We ran HSE12s on intermetallic IrCo3Ni2 [Amm2, orthorhombic] (remark: doubtful: the cell isn't fully relaxed) and found that its average DOS within approximately ±0.2 eV of the Fermi level is 0.277 states/eV per atom, its spin polarization near E_F is -19.61 % and its largest on-site spin moment is 2.454 Bohr magnetons. We ran rev-vdW-DF2 on Ba2TlPCl2 [P-6m2, hexagonal] (-0.75% uniaxial strain along [1-100]) and found that its lowest q = 0 optical phonon frequency ν_opt (minus sign if imaginary) is 24.24 cm^-1.